CrGaF4 (space group C2/c), Zn_Ga, substituted fraction x = 1/6 by HSE (remark: doubtful: it includes the strain energy of another functional's geometry) → substitution energy 0.87 eV
Cs2V5O13 (space group I4mm), Ne_i^×, cell size N_atoms = 40 by HSE → calculated gap between filled and empty levels 2.208 eV, net spin moment of the cell 2 μB, largest spin moment on one atom 0.707 μB
HfTiZn2 (space group Fm-3m), V_Hf^×, relative to the pure elements, supercell of 32 atoms by r²SCAN+SOC → defect formation energy 1.85 eV
TiTlSn (space group P2_1/m) by r²SCAN → density 8.423 g/cm³, mean distance to the nearest neighbour 2.914 Å, mean distance from Tl to its 12 nearest neighbours 3.559 Å